First-principles data

r²SCAN run on ReMo2W [Fm-3m], (331) facet finished: workfunction = 4.4 eV
HSE06+D3 run on B4O5N3H7 [P2_1] finished: computed band-gap energy = 6.5 eV
r²SCAN run on FeNbSb half-Heusler finished: D_calc = 8.64 g/cm^3, formation energy with respect to competing phases = -19 meV per atom, E_coh = 4.80 eV/atom
r²SCAN run on Nb4As3Se [P-6m2], spin-orbit: if heavy finished: electrical resistivity of a square nanowire 8 nm wide at 300 K (r2SCAN, with any SOC correction) = 26.3 uOhm cm
Boltzmann equation in r²SCAN+U run on Al4CoZnO8 [F-43m] (remark: without scattering by spins) finished: ratio of κph along the most conductive direction to that along the least conductive (300 K, Boltzmann equation, r²SCAN+U) = 1.00, r2SCAN+U BTE phonon thermal conductivity κph in the direction of poorest heat conduction at 300 K = 28.99 W/(m K), average lattice thermal conductivity at 300 K (r2SCAN+U) = 29.0 W/(m K)
Boltzmann equation in PET-MAD, on a structure that the potential relaxed and DFT didn't run on ordered FeGa2.5Al0.5 [P2_1], temperature: 300 finished: fractional contribution of the wave-like channel to κph at T = 300 K from the BTE using a machine-learning potential (MLP) = 5.30 %, 4-phonon scattering normalised by total scattering for heat-transporting modes at 300 K (phonon Boltzmann equation, MLFF) = 5.3 %, phonon mean free path at 50% cumulative lattice thermal conductivity at 300 K (BTE, machine-learning potential) = 49.6 nm, a-axis lattice thermal conductivity at 300 K (BTE, machine-learned potential) = 4.10 W/(m K), lattice contribution to the thermal conductivity along b at 300 K (Boltzmann transport, ML interatomic potential) = 4.18 W/(m K), lattice thermal conductivity along [001] at 300 K obtained by solving the BTE with MLIP force constants = 3.78 W/(m K)
r²SCAN run on In2S [P-3m1], (10-10) facet finished: workfunction = 3.7 eV
r²SCAN, an upper bound run on Li6Zn2Ta5Sb5O30 [P1] finished: potential well depth ΔE of the polar state = -0.4 meV per atom, polarisation reversal barrier = 3.0 meV per atom